At the HSE06 level, ordered LiSr0.5Ca0.5F3 in R3 shows a net magnetic moment μ of 0.0 Bohr magnetons per atom. At the r2SCAN+D4 level, Lu2SbO3Br3 in C2/m shows a net magnetic moment μ of 0.0 Bohr magnetons per atom. At the r²SCAN level, TiFe2Ni in F-43m shows a net magnetic moment μ of 1.3 Bohr magnetons per atom. At the r²SCAN level, Cs2SnAs2 in Ibam shows a net magnetic moment μ of 0.0 Bohr magnetons per atom. At the PBE level, LiY2B6 in P4/mbm shows a net magnetic moment μ of 0.0 Bohr magnetons per atom. At the r2SCAN+rVV10 level, CuSi(OH)6 in P1 (remark: the magnetic order is undecided) shows a net magnetic moment μ of 0.1 Bohr magnetons per atom. At the r2SCAN+D3 level, Ca(OH)2 (calcium dihydroxide) in Cm shows a net magnetic moment μ of 0.0 Bohr magnetons per atom. At the r2SCAN+rVV10 level, Zn(OH)F (zinc hydroxide fluoride) in Pmn2_1 shows a net magnetic moment μ of 0.0 Bohr magnetons per atom. According to r²SCAN, Ca5IrGe2 in Fmmm has a net magnetic moment μ of 0.0 Bohr magnetons per atom. At the r²SCAN level, Na2S (sodium monosulfide) in P3m1 shows a net magnetic moment μ of 0.0 Bohr magnetons per atom. At the r2SCAN+rVV10 level, K4TeI2 in P4_122 shows a net magnetic moment μ of 0.0 Bohr magnetons per atom. At the PBE level, Dy3Pt8Sb4 in P-43m (remark: 4f moments left out) shows a net magnetic moment μ of 0.0 Bohr magnetons per atom. At the r2SCAN+rVV10 level, TlI7 in P2/m shows a net magnetic moment μ of 0.0 Bohr magnetons per atom. At the r2SCAN+rVV10 level, PbF2 (plumbous fluoride) in P6_3/mmc shows a net magnetic moment μ of 0.0 Bohr magnetons per atom. At the r2SCAN+U level, LiFeF6 in R-3 (remark: the magnetic order is undecided) shows a net magnetic moment μ of 0.0 Bohr magnetons per atom. According to r2SCAN+rVV10, Ba3In2S5Cl2 in I4/mmm has a net magnetic moment μ of 0.0 Bohr magnetons per atom. According to r²SCAN, Nb2SCl3 in C2/m has a net magnetic moment μ of 0.0 Bohr magnetons per atom. According to r2SCAN+rVV10, RbY3Te5 in C2/m has a net magnetic moment μ of 0.0 Bohr magnetons per atom. At the PBE level, Li4Si in R-3m shows a net magnetic moment μ of 0.0 Bohr magnetons per atom. At the r²SCAN level, Lu2Pd2Sn in P4/mbm shows a net magnetic moment μ of 0.0 Bohr magnetons per atom. At the PBE level, LaCoSn in P4/nmm shows a net magnetic moment μ of 0.3 Bohr magnetons per atom. According to r2SCAN+rVV10, ordered Zr0.5Ti0.5F3 in Fm-3m has a net magnetic moment μ of 0.0 Bohr magnetons per atom. According to r²SCAN, CsFe2(PO4)2 in I-42m has a net magnetic moment μ of 0.0 Bohr magnetons per atom. At the r²SCAN level, NaCuTiSe3 in Cmcm shows a net magnetic moment μ of 0.0 Bohr magnetons per atom.